Q: What does HSE06 + SOC give for Cu2MgSiTe3S (Cm, no. 8)?
A: The intrinsic carrier density at 900 K is 2.4e+15 cm^-3.

Task: estimate the HSE06 + SOC result for alpha-ZrI2 (P21/m).
Answer: intrinsic carrier density at 600 K 4.9e+17 cm^-3 and intrinsic carrier density at 900 K 7.9e+18 cm^-3

Task: estimate the r²SCAN + SOC result for CuPt2S4 (P2/m, no. 10) (remark: The undoped crystal's own electrons and holes change the coefficient by 10 μV/K or more up to 10¹⁹ per cm³ at 600 K and up to 10²⁰ at 900 K, and the second set's often at heavier doping and lower temperature too. Those values, of which some even have their sign reversed, hang on the gap, and on giving electrons and holes the same relaxation time. r2SCAN usually makes a gap too narrow. HSE06 gives these bands a gap of 0.98 eV).
Answer: intrinsic carrier density at room temperature 2.2e+16 cm^-3, intrinsic carrier density at 600 K 2.4e+18 cm^-3 and intrinsic carrier density at 900 K 1.9e+19 cm^-3

Q: What does r²SCAN + SOC give for K2Mg5Sn3 (I4/mmm, no. 139) (remark: The undoped crystal's own electrons and holes change the coefficient by 10 μV/K or more up to 10²¹ per cm³ at 300 K, up to 10²¹ at 600 K and up to 10²¹ at 900 K, and the second set's often at heavier doping and lower temperature too. Those values, of which some even have their sign reversed, hang on the overlap, and on giving electrons and holes the same relaxation time. r2SCAN can close a real gap. HSE06 gives these bands no gap)?
A: The intrinsic carrier density at room temperature is 2e+20 cm^-3, the intrinsic carrier density at 600 K is 3.4e+20 cm^-3 and the intrinsic carrier density at 900 K is 4.7e+20 cm^-3.

Q: What does r²SCAN + SOC give for AgZn2GaSe4 (Pm, no. 6) (remark: The undoped crystal's own electrons and holes change the coefficient by 10 μV/K or more up to 10¹⁹ per cm³ at 300 K, up to 10²⁰ at 600 K and up to 10²⁰ at 900 K, and the second set's often at heavier doping and lower temperature too. Those values, of which some even have their sign reversed, hang on the gap, and on giving electrons and holes the same relaxation time. r2SCAN usually makes a gap too narrow. HSE06 gives these bands a gap of 0.53 eV)?
A: The intrinsic carrier density at room temperature is 1.6e+18 cm^-3, the intrinsic carrier density at 600 K is 7.3e+18 cm^-3 and the intrinsic carrier density at 900 K is 1.8e+19 cm^-3.

Task: estimate the r²SCAN + SOC result for K5CuSb2 (R-3m, no. 166) (remark: The undoped crystal's own electrons and holes change the coefficient by 10 μV/K or more up to 10¹⁸ per cm³ at 900 K, and the second set's often at heavier doping and lower temperature too. Those values hang on the gap, and on giving electrons and holes the same relaxation time. r2SCAN usually makes a gap too narrow. HSE06 gives these bands a gap of 1.34 eV).
Answer: intrinsic carrier density at 900 K 4.9e+16 cm^-3

Task: estimate the r²SCAN + SOC result for PdF4 (Fdd2, no. 43) (remark: The undoped crystal's own electrons and holes change the coefficient by 10 μV/K or more up to 10¹⁹ per cm³ at 900 K, and the second set's often at heavier doping and lower temperature too. Those values hang on the gap, and on giving electrons and holes the same relaxation time. r2SCAN usually makes a gap too narrow. HSE06 gives these bands a gap of 2.97 eV; The holes are so heavy that they may hop rather than move in bands, which the calculation assumes).
Answer: intrinsic carrier density at 600 K 9.6e+15 cm^-3 and intrinsic carrier density at 900 K 1e+18 cm^-3

Q: What does r²SCAN + SOC give for stannite Cu2CdSnS4 (I-42m) (remark: The undoped crystal's own electrons and holes change the coefficient by 10 μV/K or more up to 10¹⁸ per cm³ at 300 K, up to 10¹⁹ at 600 K and up to 10²⁰ at 900 K, and the second set's often at heavier doping and lower temperature too. Those values, of which some even have their sign reversed, hang on the gap, and on giving electrons and holes the same relaxation time. r2SCAN usually makes a gap too narrow. HSE06 gives these bands a gap of 1.07 eV)?
A: The intrinsic carrier density at room temperature is 2.8e+16 cm^-3, the intrinsic carrier density at 600 K is 1.4e+18 cm^-3 and the intrinsic carrier density at 900 K is 7.1e+18 cm^-3.

Q: What does HSE06 + SOC give for Cd2ZnO3 (Imm2, no. 44)?
A: The intrinsic carrier density at 900 K is 2.8e+16 cm^-3.

Task: estimate the HSE06 + SOC result for La3Si3Cl2 (C2/m, no. 12).
Answer: intrinsic carrier density at room temperature 2.7e+21 cm^-3, intrinsic carrier density at 600 K 2.7e+21 cm^-3 and intrinsic carrier density at 900 K 2.7e+21 cm^-3

Task: estimate the r²SCAN + SOC result for pyrite-type PbO2 (remark: The undoped crystal's own electrons and holes change the coefficient by 10 μV/K or more up to 10²¹ per cm³ at 300 K, up to 10²¹ at 600 K and up to 10²¹ at 900 K, and the second set's often at heavier doping and lower temperature too. Those values, of which some even have their sign reversed, hang on the overlap, and on giving electrons and holes the same relaxation time. r2SCAN can close a real gap. HSE06 gives these bands no gap).
Answer: intrinsic carrier density at room temperature 5.4e+19 cm^-3, intrinsic carrier density at 600 K 1.2e+20 cm^-3 and intrinsic carrier density at 900 K 1.9e+20 cm^-3

Task: estimate the HSE06 + SOC result for HfZr2Pt4Sb4 (I-42m, no. 121).
Answer: intrinsic carrier density at 600 K 6.2e+14 cm^-3 and intrinsic carrier density at 900 K 6.3e+16 cm^-3

Q: What does HSE06 + SOC give for Hg5Te4S (R3m, no. 160)?
A: The intrinsic carrier density at room temperature is 2.5e+18 cm^-3, the intrinsic carrier density at 600 K is 8.4e+18 cm^-3 and the intrinsic carrier density at 900 K is 1.9e+19 cm^-3.

Task: estimate the r²SCAN + SOC result for Bi3InTe6 (R3m, no. 160) (remark: The undoped crystal's own electrons and holes change the coefficient by 10 μV/K or more up to 10¹⁹ per cm³ at 300 K, up to 10²⁰ at 600 K and up to 10²⁰ at 900 K, and the second set's often at heavier doping and lower temperature too. Those values, of which some even have their sign reversed, hang on the gap, and on giving electrons and holes the same relaxation time. r2SCAN usually makes a gap too narrow. HSE06 gives these bands a gap of 0.03 eV).
Answer: intrinsic carrier density at room temperature 3.2e+18 cm^-3, intrinsic carrier density at 600 K 1.3e+19 cm^-3 and intrinsic carrier density at 900 K 3.8e+19 cm^-3

Task: estimate the HSE06 + SOC result for Ag4SnP10 (R3m, no. 160).
Answer: intrinsic carrier density at room temperature 2.6e+18 cm^-3, intrinsic carrier density at 600 K 7.7e+18 cm^-3 and intrinsic carrier density at 900 K 1.5e+19 cm^-3

Task: estimate the HSE06 + SOC result for BaPtS2 (Cmcm).
Answer: intrinsic carrier density at 600 K 1.8e+16 cm^-3 and intrinsic carrier density at 900 K 7.3e+17 cm^-3

Task: estimate the r²SCAN + SOC result for Cu2AuSbS4 (I-42m, no. 121) (remark: The undoped crystal's own electrons and holes change the coefficient by 10 μV/K or more up to 10²⁰ per cm³ at 300 K, up to 10²⁰ at 600 K and up to 10²¹ at 900 K, and the second set's often at heavier doping and lower temperature too. Those values hang on the overlap, and on giving electrons and holes the same relaxation time. r2SCAN can close a real gap. HSE06 gives these bands a gap of 0.34 eV).
Answer: intrinsic carrier density at room temperature 3.6e+19 cm^-3, intrinsic carrier density at 600 K 9.3e+19 cm^-3 and intrinsic carrier density at 900 K 2e+20 cm^-3

Q: What does HSE06 + SOC give for HfPtSi (Pnma, no. 62)?
A: The intrinsic carrier density at room temperature is 8.6e+19 cm^-3, the intrinsic carrier density at 600 K is 1.4e+20 cm^-3 and the intrinsic carrier density at 900 K is 2.2e+20 cm^-3.

Task: estimate the HSE06 + SOC result for GeSi7 (P-43m).
Answer: intrinsic carrier density at 600 K 4e+15 cm^-3 and intrinsic carrier density at 900 K 1.9e+17 cm^-3

Q: What does r²SCAN + SOC give for α-LaS2 (P21/c) (remark: The undoped crystal's own electrons and holes change the coefficient by 10 μV/K or more up to 10¹⁸ per cm³ at 900 K, and the second set's often at heavier doping and lower temperature too. Those values hang on the gap, and on giving electrons and holes the same relaxation time. r2SCAN usually makes a gap too narrow. HSE06 gives these bands a gap of 1.33 eV)?
A: The intrinsic carrier density at 600 K is 7.7e+15 cm^-3 and the intrinsic carrier density at 900 K is 2.8e+17 cm^-3.

Q: What does r²SCAN + SOC give for MgSb2Te4 (R-3m) (remark: The undoped crystal's own electrons and holes change the coefficient by 10 μV/K or more up to 10¹⁸ per cm³ at 600 K and up to 10¹⁹ at 900 K, and the second set's often at heavier doping and lower temperature too. Those values, of which some even have their sign reversed, hang on the gap, and on giving electrons and holes the same relaxation time. r2SCAN usually makes a gap too narrow. HSE06 gives these bands a gap of 0.48 eV)?
A: The intrinsic carrier density at room temperature is 3.9e+15 cm^-3, the intrinsic carrier density at 600 K is 5.3e+17 cm^-3 and the intrinsic carrier density at 900 K is 4.8e+18 cm^-3.

Task: estimate the HSE06 + SOC result for TiS3 (P21/m, no. 11).
Answer: intrinsic carrier density at 600 K 2.9e+15 cm^-3 and intrinsic carrier density at 900 K 1.8e+17 cm^-3

Q: What does r²SCAN + SOC give for Ca2ZnBi2 (Cmc21, no. 36) (remark: The undoped crystal's own electrons and holes change the coefficient by 10 μV/K or more up to 10¹⁹ per cm³ at 300 K, up to 10²⁰ at 600 K and up to 10²⁰ at 900 K, and the second set's often at heavier doping and lower temperature too. Those values, of which some even have their sign reversed, hang on the overlap, and on giving electrons and holes the same relaxation time. r2SCAN can close a real gap. HSE06 gives these bands no gap)?
A: The intrinsic carrier density at room temperature is 3.2e+19 cm^-3, the intrinsic carrier density at 600 K is 4.5e+19 cm^-3 and the intrinsic carrier density at 900 K is 6.5e+19 cm^-3.

Task: estimate the HSE06 + SOC result for Ti3AlC2 MAX phase.
Answer: intrinsic carrier density at room temperature 7.9e+21 cm^-3, intrinsic carrier density at 600 K 7.9e+21 cm^-3 and intrinsic carrier density at 900 K 8e+21 cm^-3

Q: What does r²SCAN + SOC give for AgCd2GaSe4 (I-42m) (remark: The undoped crystal's own electrons and holes change the coefficient by 10 μV/K or more up to 10¹⁸ per cm³ at 900 K, and the second set's often at heavier doping and lower temperature too. Those values hang on the gap, and on giving electrons and holes the same relaxation time. r2SCAN usually makes a gap too narrow. HSE06 gives these bands a gap of 1.39 eV)?
A: The intrinsic carrier density at 600 K is 3.4e+15 cm^-3 and the intrinsic carrier density at 900 K is 1.3e+17 cm^-3.

Task: estimate the r²SCAN + SOC result for Ag2BeSnS4 (I-42m, no. 121) (remark: The undoped crystal's own electrons and holes change the coefficient by 10 μV/K or more up to 10¹⁹ per cm³ at 900 K, and the second set's often at heavier doping and lower temperature too. Those values, of which some even have their sign reversed, hang on the gap, and on giving electrons and holes the same relaxation time. r2SCAN usually makes a gap too narrow. HSE06 gives these bands a gap of 1.45 eV).
Answer: intrinsic carrier density at 600 K 2.5e+16 cm^-3 and intrinsic carrier density at 900 K 7.2e+17 cm^-3

Task: estimate the r²SCAN + SOC result for Ag2GeTe3 (Cc, no. 9) (remark: The undoped crystal's own electrons and holes change the coefficient by 10 μV/K or more up to 10¹⁹ per cm³ at 300 K, up to 10¹⁹ at 600 K and up to 10²⁰ at 900 K, and the second set's often at heavier doping and lower temperature too. Those values, of which some even have their sign reversed, hang on the gap, and on giving electrons and holes the same relaxation time. r2SCAN usually makes a gap too narrow. HSE06 gives these bands a gap of 0.27 eV).
Answer: intrinsic carrier density at room temperature 6.6e+17 cm^-3, intrinsic carrier density at 600 K 7.6e+18 cm^-3 and intrinsic carrier density at 900 K 3.2e+19 cm^-3

Task: estimate the r²SCAN + SOC result for NaNiIO6 (P312) (remark: The holes are so heavy that they may hop rather than move in bands, which the calculation assumes).
Answer: intrinsic carrier density at 900 K 4.1e+16 cm^-3

Task: estimate the HSE06 + SOC result for SnP3 (R-3m, no. 166).
Answer: intrinsic carrier density at room temperature 2.7e+21 cm^-3, intrinsic carrier density at 600 K 2.7e+21 cm^-3 and intrinsic carrier density at 900 K 2.7e+21 cm^-3

Q: What does r²SCAN + SOC give for AgScS2 (P-3m1, no. 164) (remark: The undoped crystal's own electrons and holes change the coefficient by 10 μV/K or more up to 10¹⁸ per cm³ at 900 K, and the second set's often at heavier doping and lower temperature too. Those values hang on the gap, and on giving electrons and holes the same relaxation time. r2SCAN usually makes a gap too narrow. HSE06 gives these bands a gap of 1.91 eV)?
A: The intrinsic carrier density at 600 K is 5.8e+14 cm^-3 and the intrinsic carrier density at 900 K is 8.4e+16 cm^-3.

Q: What does HSE06 + SOC give for PdP2 (C2/c, no. 15)?
A: The intrinsic carrier density at 600 K is 7.1e+15 cm^-3 and the intrinsic carrier density at 900 K is 3.4e+17 cm^-3.

Task: estimate the r²SCAN + SOC result for AgCu2SbSe4 (I-42m, no. 121) (remark: The undoped crystal's own electrons and holes change the coefficient by 10 μV/K or more up to 10²⁰ per cm³ at 300 K, up to 10²⁰ at 600 K and up to 10²¹ at 900 K, and the second set's often at heavier doping and lower temperature too. Those values, of which some even have their sign reversed, hang on the overlap, and on giving electrons and holes the same relaxation time. r2SCAN can close a real gap).
Answer: intrinsic carrier density at room temperature 3.4e+19 cm^-3, intrinsic carrier density at 600 K 8.1e+19 cm^-3 and intrinsic carrier density at 900 K 1.7e+20 cm^-3